We ran r²SCAN on Ta<sub>2</sub>WGe<sub>6</sub> (space group C222) and found that its density of electronic states g(E) within roughly 0.2 eV on either side of the Fermi level is 0.266 states/eV per atom.